DFT results

Ge in place of one Si atom in the top plane of the Si-terminated IrSi(011) surface, axes b < a < c; rev-vdW-DF2 (remark: this method missed its lab check on pure metals); formation energy of substitutional Ge on the Si site (referenced to the elemental solids) 0.26 eV; E$_{seg}$ (vs. equivalent site 4.5 Å deep, negative when this site is preferred) -0.53 eV
bare (0001) face of ruthenium, tricarbonyl(1,3-cyclohexadiene)ruthenium adsorbed on a full inhibitor layer of 3-hexyne (bound by hexyne → C6H9* + ½ H2; 3.2 per nm²), less one molecule per cell,, 1.57 nm² supercell; rev-vdW-DF2//r²SCAN+rVV10 (remark: not checked against measurements; it binds more strongly between the inhibitors); ΔE$_{ads}$ for the molecularly adsorbed state (negative = stable) -0.49 eV
amorphous oxide of In and Ga in the atomic ratio 1:5, Ga atom (neighbours O at 1.88, 1.88, 1.96 and 2.00 Å; nearest metal In at 3.00 Å; 2.04 Å from the defect) at an O vacancy (charge +1; the missing O was bonded to 1 In and 2 Ga; nearest metals In at 2.0 Å, Ga at 2.0 Å, Ga at 3.1 Å, Ga at 3.1 Å and Ga at 3.5 Å); LAK on r²SCAN geometries (remark: not checked against measurements; a learned potential made the glass; the isotropic part lacks core polarization; this form is never the stable one in HSE06); isotropic hyperfine coupling a$_{iso}$ of gallium-69 994 MHz; ⁶⁹Ga hyperfine tensor principal component with the smallest absolute value 951 MHz; principal value of A(⁶⁹Ga) with the second-largest magnitude 952 MHz; ⁶⁹Ga hyperfine coupling A$_{zz}$ (largest-magnitude principal value) 1079 MHz
gas-phase dissociative ionization e⁻ + GeMe(OMe) → GeMe + OCH3⁺ (rearranged) + 2 e⁻; r²SCAN-D4//ωB97X-D3(BJ) (remark: not checked against measurements); thermochemical threshold at 0 K 11.15 eV
Ru$_{2}$Al$_{3}$ in I4/mmm, $\mathrm{Cu_{Al}}$, Al site with multiplicity 2 and Wyckoff letter a; RPBE (remark: not checked against measurements); E$_{f}$ − E$_{f}$,min for Cu sites, Ru-rich limit bounded by zero native defect formation energy 0.42 eV; E$_{f}$ − E$_{f}$,min for Cu sites, Al-rich limit bounded by zero native defect formation energy 2.32 eV; formation energy relative to the most stable Cu site, at the midpoint of the chemical potential range 0.59 eV
GaF3(01-12) at its fivefold site, reaction Ga* + 3 F* + 2 SiCl4(g) → Ga vacancy + GaFCl2(g) + 2 SiFCl3(g) at a top Ga atom (originally bonded to 5 F), 2.01 nm² cell; r²SCAN+rVV10 (remark: this method missed its lab check on which materials etch); overall reaction energy, normalised to the number of atoms removed 2.87 eV
gas-phase reaction SiHF3 → SiF2 + HF; CCSD(T)//PBE0-D3(BJ) (remark: the same calculation in ωB97M-V missed its lab check on main-group barriers); activation enthalpy ΔH‡ at 298 K, one step 374.3 kJ/mol
the reaction 55/14 Ni2Si(s) + NiCl2(g) → 2/7 Ni31Si12(s) + 1/2 SiCl4(g); rev-vdW-DF2 (remark: this method missed its lab check, putting depositions too far uphill); E$_{elec}$(products) − E$_{elec}$(reactants) -2.46 eV; reaction free energy at 200 °C with each gas at 1 bar -1.95 eV; reaction free energy at 300 °C with each gas at 1 bar -1.85 eV; reaction free energy at 400 °C with each gas at 1 bar -1.75 eV